Ti solute at the Σ5(001) twist GB in bcc Mo, replacing Mo, 2.01 solute atoms per nm²
functional: r2SCAN + Landauer transport
remark: this method missed its lab check on pure metals' clean boundaries; the solute hardly binds there; the solute's site lies off the boundary plane; may not be converged
added area-specific resistance vs. the undoped boundary: 0.070 fΩ m²
specific resistance: 1.19 fΩ m²
average electron reflection coefficient: 59.5 %
Landauer G/A: 0.5000 ×10¹⁵ S/m²

Ru-decorated Σ3(112)/[1-10] STGB in fcc-Cu, replacing Cu, 6.39 solute atoms per nm²
functional: LAK + Landauer transport
remark: the same calculation in r2SCAN missed its lab check on pure metals' clean boundaries; may not be converged
added area-specific resistance vs. the undoped boundary: 0.389 fΩ m²
specific resistance: 0.498 fΩ m²
average electron reflection coefficient: 35.9 %
Landauer G/A: 0.7214 ×10¹⁵ S/m²